Calculations on C14 Laves phase CsNa2 (P63/mmc) with DFT (r2SCAN) yield a colour CIELAB (L*) of 88, a colour CIELAB (a*) of 1, a colour CIELAB (b*) of 1 and a colour CIELAB (C*) of 2.
With DFT (r2SCAN), we obtain for tetragonal SrHCl (P4/nmm) a r2SCAN gap without the coupling of 4.42 eV.
With r2SCAN shifted to the HSE06 gap + spin-orbit coupling, we obtain for triclinic CsNa3U4Mo2O20 (P-1) an onset of direct absorption at 1 per μm of 3.29 eV, a calculated onset above band gap of 0.06 eV, an onset of direct absorption at 10 per μm of 3.80 eV, a direct absorption at 589 nm of 0.00 per μm and an efficiency of an ideal solar cell 0.5 μm thick by direct absorption of 2.1 %.
Calculations on CsKPuF6 (P-31c) with r2SCAN+U yield a volume of 24 Å³ per atom.